DFT results

amorphous SiO2 with 4.1 OH/nm², reaction O-[C4H12NSi]* + MoCl5 → O-MoCl4* + [C4H12NSi]Cl at a full inhibitor layer of bis(dimethylamino)dimethylsilane (bound by SiMe2(NMe2)2 + H* → SiC4H12N* + C2H7N; 2.1 per nm²), 1.45 nm² cell, gas at 10 Pa by transition-state theory on r2SCAN+rVV10 (remark: not checked against measurements; one patch of a glass that a learned potential made; the slab has a lower form; with estimated vibrations) → log10 of the first-order pre-exponential factor for reaction of the adsorbed species in s⁻¹ at 400 °C 13.2, log10 of the forward rate constant from the adsorbed state (s⁻¹) at 400 °C -5.9
bare Ru(0001), reaction [CH3S]* + Ru(EtCp)2 → EtCp* + [CH3S]Ru(EtCp) (Ru(EtCp)2 = bis(ethylcyclopentadienyl)ruthenium) at a full inhibitor layer of methanethiol (bound by MeSH → CH3S* + ½ H2; 6.3 per nm²), less one molecule per cell,, 1.57 nm² cell by r2SCAN+rVV10 (remark: not checked against measurements) → ΔE_rxn (separated reactants → separated products) 3.89 eV
low-density a-InGaZnO4 model with ρ = 4.75 g·cm⁻³, O atom (bonded to 1 In, 1 Ga and 1 Zn; 3.94 Å from the defect) at interstitial H (charge +1; as a hydroxyl; nearest metals Zn at 2.5 Å, In at 2.6 Å, Ga at 2.6 Å, Zn at 2.6 Å and Zn at 2.8 Å) by r²SCAN (remark: not checked against measurements; a learned potential made the glass; includes a lasting rearrangement of the glass; without the cell's charged background, about 0.2 eV higher per unit of positive charge; with the core hole its sign may differ) → initial-state contribution to the O 1s binding energy shift from the average over O atoms in the defect-free film 0.09 eV, defect-induced initial-state shift in the O 1s binding energy of the same atom -0.09 eV
the reaction CHCHCCCHO* → CCCHO* + C2H2* on Mo(321) by harmonic transition-state theory on optB88-vdW//rev-vdW-DF2 (remark: the same calculation in rev-vdW-DF2 missed its lab check on barriers) → lg(k_fwd/s⁻¹) at 200 °C 6.8, lg(k_fwd/s⁻¹) at 300 °C 7.9, lg(k_fwd/s⁻¹) at 400 °C 8.7, log10 of the reverse rate constant in s⁻¹ at 300 °C, per site at unit coverages 1.3
amorphous HfO2 with 6.7 OH per nm², bis(ethylcyclopentadienyl)ruthenium adsorbed on a full inhibitor layer of acetic acid (bound by AcOH + OH* → C2H3O2* + H2O; 6.7 per nm²), less one molecule per cell,, 1.19 nm² cell by optB88-vdW//r2SCAN+rVV10 (remark: not checked against measurements; one patch of a glass that a learned potential made) → energy of molecular adsorption, with negative values meaning bound -0.86 eV